Simulation summary

bare (101̄0) surface of wurtzite ZnO, recoil ejection of Zn from the surface, Zn recoil perpendicular to and away from the surface, site 0.84 Å below the outermost atom, 4 Zn–O surface bonds, cell area 1.34 nm², 0 K by r²SCAN molecular dynamics (remark: not checked against measurements; it passes close to another atom; a weaker kick sends it skimming sideways, and might free it in the end) -> recoil ejection threshold 14.0 eV, threshold recoil energy divided by the unrelaxed removal energy 1.80
MoOCl₄(ads) → MoOCl₃(ads) + Cl(ads) on Mo₃Si(110) (Si termination, O precoverage 14.8 nm⁻²), cell cross-section 1.35 nm^2 by harmonic transition-state theory on optB88-vdW//rev-vdW-DF2 (remark: the same calculation in rev-vdW-DF2 missed its lab check on clean surfaces' barriers; the layer has a lower arrangement that the search missed; the surface itself rearranges; the layer rearranges into a higher form than its reference, and a lower one may exist; any barrier to entering the layer is left out; may be too fast, as any rise to the separated fragments isn't counted) -> log10 γ (reaction probability per gas-phase collision with the surface, no blocking by the layer, 300 °C) -3.3
subsurface interstitial S under the Ni/Si-terminated NiSi(010) surface, axes b < a < c, 1.7 S atoms/nm², most stable site up to 2.15 Å deep by RPBE on rescaled rev-vdW-DF2 geometries (remark: the same calculation in rev-vdW-DF2 missed its lab check on pure metals; metastable, as a structure with a displaced host atom lies over 1 eV lower) -> energy change on absorbing S from H₂S(g) and releasing H₂(g) (negative if energetically favourable) 2.72 eV, energy relative to adsorbed S 4.19 eV
CuSbP₂Se₆ monolayer with the CuInP₂S₆ prototype structure, relaxed from a polar start, dipole pointing up by HSE06 on r²SCAN+rVV10 geometries (remark: not checked against measurements; another form is lower than the polar one) -> out-of-plane dipole moment per unit area P_2D (positive upward) 2.28 pC/m, ΔV (vacuum above minus vacuum below) 0.258 V
scission of surface-bound CHCHCCHCC into surface-bound CCHCC and C₂H₂ on Ir(100) by rev-vdW-DF2 -> breaking C–C bond length in the transition state 2.07 angstrom, modulus of the imaginary harmonic frequency of the transition structure on a rigid slab 437 cm-1, transition-state net Bader charge of the adsorbate -1.03 e, ZPE correction to the forward barrier -0.07 eV
a single Fe adatom on Ag(111), unreacted with the surface by r²SCAN+rVV10 (remark: this method missed its lab check) -> adsorption energy relative to the isolated gas-phase atom (positive = exothermic) 2.42 eV
rocksalt MgO, sodium–nitrogen defect pair (Na_Mg–N_O), Q = 0, S = 1, pseudo-C2v symmetry by r²SCAN on HSE06 geometries -> total spin population on the Mg atoms 0.04 electrons, total spin population on the N atoms 1.50 electrons, total spin population on the Na atoms 0.02 electrons, total spin population on the O atoms 0.44 electrons
amorphous In-Zn-O with In:Zn = 1:2, O atom (neighbours Zn at 1.83 Å (which has 3 O), Zn at 2.07 Å (4 O), Zn at 2.08 Å (4 O), Zn at 2.09 Å (4 O); 2.38 Å from the defect) at an O vacancy (charge +2; the missing O was bonded to 1 In and 3 Zn; nearest metals Zn at 2.1 Å, Zn at 2.3 Å, In at 2.6 Å, Zn at 2.9 Å and Zn at 2.9 Å) by r²SCAN ΔSCF (remark: not checked against measurements; a learned potential made the glass; without the cell's charged background, about 0.2 eV higher per unit of positive charge) -> O 1s core-level binding energy shift relative to the O average in the defect-free film 0.57 eV
monoclinic ZrO2 (P21/c), Nb on Zr's site next to interstitial F, charge -2, spin 1, about C1 symmetry, nucleus: F with 3 Zr at 2.20 to 2.40 Å and 5 O at 2.30 to 2.53 Å, part of the defect, 3.28 Å from the atom with the most spin by PBEsol on HSE06 geometries (remark: in a test radical the isotropic part was over 25% off the all-electron value) -> ¹⁹F isotropic hfc constant 3.35 MHz, anisotropic ¹⁹F hyperfine constant b (A∥ = a + 2b) 2.50 MHz
Ga at the Si site near the Si₃N₄-on-Al₀.₂₅Ga₀.₇₅N polar-face interfaces, 2.8 Å into the amorphous Si3N4 from interface 2, the N face, (000-1), of Al0.25Ga0.75N against Si3N4, at a site bonded to 4 N by HISS (remark: one site in one model; not converged with the cell's size; the same calculation in HSE06 missed its lab check) -> Hubbard U of the defect level, U_eff, with q = -1 as the middle charge state 3.82 eV, Hubbard U of the defect level, U_eff, with q = -2 as the middle charge state -0.62 eV
orthorhombic MoN (No. 62), one Cl atom captured by the N monovacancy, chlorine with 6 Mo and 7 N in its coordination shell by DFT (r2SCAN) -> Bader charge on Cl -0.83 e, chlorine atomic volume V from Bader partitioning 13.2 Å^3
amorphous 1:3:2 indium-gallium-zinc oxide, O atom (bonded to 1 In and 2 Ga; 3.26 Å from the defect) at an O vacancy holding one H (charge +1; as H on metal; the missing O was bonded to 3 Ga; nearest metals Ga at 1.8 Å, Ga at 1.8 Å, Ga at 3.3 Å, Ga at 3.4 Å and Ga at 3.4 Å) by LAK on r²SCAN geometries (remark: such values missed their lab check; a learned potential made the glass) -> electric quadrupole coupling constant C_Q of the O-17 nucleus 5.11 MHz
amorphous In-Ga-O with In:Ga = 3:1, 10 non-hydroxyl O atoms (those within 4 Å of the defect) at interstitial H (charge +1; as a hydroxyl; nearest metals In at 2.7 Å, In at 2.7 Å, In at 2.8 Å, Ga at 3.1 Å and In at 3.5 Å) by DFT (r2SCAN) (remark: not checked against measurements; a learned potential made the glass; without the cell's charged background, about 0.2 eV higher per unit of positive charge) -> average initial-state O 1s BE shift vs. the same atoms in the defect-free cell 0.11 eV
gas-phase adduct of In(CH₃)₃ with CH₃SH preceding protonolysis to In(CH₃S)(CH₃)₂ and CH₄, S = 0 by PBE0-D3(BJ)//ωB97X-D3(BJ) (remark: not checked against measurements) -> ΔH(298 K) relative to separated reactants -42.1 kJ mol⁻¹
α-Ga2O3 (R-3c) with Zr on 6.25% of the Ga sites (2.6×10²¹ cm⁻³), periodic array of neutral dopants, at the undoped r2SCAN lattice, no spin-orbit coupling by DFT (r2SCAN) (remark: not checked against measurements) -> Fermi level position above the conduction band edge of the undoped host in the rigid-band approximation (RBA) at the same electron count 1.804 eV, rigid-band density of states at the Fermi level of the undoped host at the same electron concentration 3e+21 per eV per cm³
the reaction HCHO* → HCO* + H* on Mo(110) precovered with 1.7 C6H6 per nm², 1.75 nm² cell by r²SCAN+rVV10//rev-vdW-DF2 (remark: the same calculation in rev-vdW-DF2 missed its lab check on clean surfaces' barriers; any barrier to entering the layer is left out) -> energy of the activated complex relative to the reactant in the gas phase -2.27 eV
crystalline Si₃Ge (P-4m2) with 3.8×10²⁰ cm⁻³ of Te impurities at 3.12% Ge-site occupancy, long-range-ordered alloy, regularly spaced neutral dopants, constrained to the pristine r2SCAN cell, no SO coupling by HSE06 on r²SCAN geometries (remark: not checked against measurements; the mass is rough, as the band is strongly mixed) -> band velocity at the Fermi surface normalized to the undoped band's (corrected for the dopant array's band folding) 0.98
hydroxylated α-Al2O3(0001), with 15.3 bridging OH per nm², band of the antisymmetric Ru-C stretch of CH bonded to two C and Ru (2 modes per cell) at the reacting site after the step O-H* + RuCp2 → O-Ru(C5H5)* + CpH, 1.4 nm² cell by r²SCAN+rVV10 (remark: the product may have lower forms; less sure, as it couples to atoms that were held) -> relative contribution of the named vibration to the band 57 %
non-polar orthorhombic Hf₀.₇₅Zr₀.₂₅O₂ (space group Pbcn) doped with 6.25 cat.% Ge, stress-free, Hf₂₃Zr₇Ge₂O₆₄ SQS supercell, one configuration by r²SCAN+rVV10 (remark: not checked against measurements) -> shortest axis of the pseudocubic unit cell 4.908 angstrom, middle pseudocubic lattice parameter 5.161 angstrom, longest edge of the pseudocubic cell 5.641 angstrom
SiCl₂I₂* → SiCl₂I* + I* on Si/Ti-terminated Ti₅Si₃(0001) by harmonic transition-state theory on RPBE//rev-vdW-DF2 (remark: the program warned about an electronic state; it probably has a faster way to split; a reactant or product has no intact minimum) -> lg(k_rev/s⁻¹) at 300 °C, site-normalised, unit coverages -6.9
initially bare Rh(100), after adsorbing 3.5 F per nm², reaction 1/2 F2(g) → F(surface), 1.15 nm² cell by rev-vdW-DF2//r²SCAN+rVV10 (remark: r2SCAN+rVV10 missed its lab check) -> average ΔE of reaction over the coverage range from zero to the present coverage -2.84 eV, mean energy of reaction for raising the coverage from 0.9 per nm² to this value -2.84 eV
amorphous In-Zn-O with In:Zn = 5:1, In atom (bonded to 6 O; 3.58 Å from the defect) at interstitial H (charge -1; as H on metal; nearest metals In at 1.8 Å, In at 2.3 Å, In at 2.4 Å, In at 3.6 Å and In at 3.7 Å) by LAK on r²SCAN geometries (remark: such values missed their lab check, which had only other elements; a learned potential made the glass; usually not the lowest form at this charge; includes a lasting rearrangement of the glass) -> ¹¹⁵In quadrupolar coupling constant C_Q -156 MHz
InAl3P4 (P-43m), interstitial B, an ordered alloy by hybrid DFT (HSE06) -> nearest-neighbour distance dNN of B (neighbour: P), charge +3 2.08 angstrom, nearest-neighbour distance dNN of B (neighbour: P), charge 0 1.89 angstrom, nearest-neighbour distance dNN of B (neighbour: P), charge -1 1.95 angstrom
transition state of the gas-phase protolysis SiH(N(CH3)2)3 + HI → SiI(N(CH3)2)3 + H2, singlet-state reaction by ωB97X-D3(BJ) -> r_Si–H (breaking bond) 1.73 angstrom, Mayer bond order of the scissile silicon–hydrogen bond 0.25, r_H–I (breaking bond) 2.10 angstrom, Mayer bond order of the scissile hydrogen–iodine bond 0.28, interatomic distance R(Si-I) of the incipient bond 3.19 angstrom, Si–I Mayer bond order (forming bond) 0.37
β-Si3N4(0001) with 6.0 NH2 and 6.0 NH per nm², band of the symmetric Si-N stretch of N bonded to Hf and two Si (one mode per cell) at the reacting site after the step N-HfCl(NH2)2* + NH3 → N-Hf(NH2)3* + HCl (earlier: HfCl4 binds at N-H and loses Cl as HCl, then NH3 replaces the grafted group's Cl with NH2, releasing HCl (twice)), 1.5 nm² cell by rev-vdW-DF2 (remark: not checked against measurements; the product may have lower forms; less sure, as it couples to atoms that were held) -> IR band intensity per simulation cell (electric field along the surface normal) 72 km/mol
hexagonal SiC (No. 186), wurtzite, uniaxial tension along [21̄1̄0], all other stress components relaxed by DFT-PBEsol -> true tensile stress at 15% strain 47.9 GPa, true tensile stress at 17.5% strain 51.7 GPa, true tensile stress at 20% strain 54.5 GPa, true tensile stress at 22.5% strain 56.6 GPa, true tensile stress at 25% strain 57.8 GPa, true tensile stress at 27.5% strain 58.1 GPa
HfO₂/SiO₂ gate stack on Si₀.₇₅Ge₀.₂₅(001) biaxially strained to Si, added Cl atom (bonded to 1 Si at 2.06 Å; 1.4 Å into the amorphous SiO2 from the Si0.75Ge0.25/SiO2 interface at the channel's lower face) at a Si dangling bond (backed by two Ge and one O) with added Cl (charge 0; 0.5 Å into the amorphous SiO2 from the Si0.75Ge0.25/SiO2 interface at the channel's lower face) in a stack by r²SCAN ΔSCF on HSE06 geometries (remark: atoms' shifts narrowly missed their lab check; one small model of the interface; the alloy is an ordered stand-in) -> Cl 2p3/2 line position on the binding-energy scale (Si₀.₇₅Ge₀.₂₅ VBM at zero, calibrated to one measured line) 199.30 eV
monoclinic HfO₂, yttrium–tin defect pair (Y_Hf–Sn_Hf), charge +1, spin 1, about C1 symmetry, nucleus: Hf with 7 O at 2.01 to 2.34 Å, 3.8 Å from the atom with the most spin by DD-PBE0 on HSE06 geometries (remark: the isotropic part lacks core polarization) -> isotropic hyperfine coupling constant of ¹⁷⁷Hf -12.4 MHz, ¹⁷⁷Hf anisotropic hyperfine parameter b (A∥ = a + 2b) 0.52 MHz
B_Si substituent at a Si dangling-bond site with three N back-bonds near the Si₃N₄/polar-GaN interfaces, a-Si₃N₄/GaN(0001̄) N-face, interface 2, 1.0 Å into the a-Si₃N₄ by DFT (r2SCAN) (remark: one site in one model; shallow levels aren't counted) -> defect charge q stable over the whole GaN bandgap 0.00 e
MgZnO₂, Pmc2₁ phase, with 12.5% of Mg replaced by In (2.6 × 10^21 cm^-3), long-range-ordered alloy, regularly spaced neutral dopants, constrained to the pristine r2SCAN cell, no SO coupling by LAK on r²SCAN geometries (remark: the same calculation in HSE06 missed its lab check) -> calculated doped-minus-undoped band gap difference using the host-like band edges -0.413 eV
bare rutile TiO₂(110), ordered monolayer of the phosphonic acid C12H11O3P (R-PO(OH)2 → RPO3H* + H*, R = biphenyl-4-yl, H* on a surface anion) by rev-vdW-DF2 (remark: this kind of calculation missed its lab check; sensitive to the slab's thickness; at one density or more, not every molecule is bonded to the surface; at one density or more, protons moved, so the layer isn't quite the equation's product) -> surface density that minimises the energy per adsorbed molecule (2.61, 3.49 and 5.23 compared) 2.61 molecules/nm²
one Cs atom on free-standing monolayer 1H-WSe2 with a vacancy of one W and all its six Se neighbours by HSE06+rVV10 on r²SCAN+rVV10 geometries (remark: the same calculation in r2SCAN+rVV10 missed its lab check; the empty opening is metastable) -> binding strength at the deepest site, measured from the isolated atom (positive if bound) 3.73 eV, ΔETS for atom permeation, referenced to the gas-phase atom -2.61 eV, energy at the most stable site relative to an adatom on the pristine sheet -2.31 eV, energy of the penetration transition state referenced to the adatom on the pristine sheet -1.19 eV